Simulation summary

Compound & System & Method & Remark & Ground-state spin multiplicity \\
\hline
gaseous V(tBu)Cl3⁺ & rearranged, cation of: (tert-butyl)trichlorovanadium & ωB97M-V//ωB97X-D3(BJ) & - & 3 \\
gaseous IrO(hfac)(CO) & hfac: hexafluoroacetylacetonate & ωB97M-V//ωB97X-D3(BJ) & - & 3 \\
gaseous Ir(CH3)2F4 & - & ωB97M-V//ωB97X-D3(BJ) & - & 2 \\
gaseous Cr(CO)4(N2)⁻ & anion of: tetracarbonyl(dinitrogen)chromium & ωB97M-V//ωB97X-D3(BJ) & - & 2 \\
gaseous RhCp(vtms)⁻ & rearranged, anion of: (cyclopentadienyl)(vinyltrimethylsilane)rhodium & ωB97M-V//ωB97X-D3(BJ) & - & 2 \\
gaseous MnCp(CO)2(PH3)⁺ & cation of: dicarbonyl(cyclopentadienyl)(phosphine)manganese & ωB97M-V//ωB97X-D3(BJ) & - & 2 \\
gaseous PdCpH & name: (cyclopentadienyl)hydridopalladium & ωB97M-V//ωB97X-D3(BJ) & - & 1 \\
gaseous Ni(C2H5)Cl & - & ωB97M-V//ωB97X-D3(BJ) & - & 1 \\
gaseous CoCp(py)⁺ & cation of: (cyclopentadienyl)(pyridine)cobalt & ωB97M-V//ωB97X-D3(BJ) & - & 4 \\
gaseous Fe(cod) & name: (1,5-cyclooctadiene)iron & ωB97M-V//ωB97X-D3(BJ) & spin-contaminated & 3 \\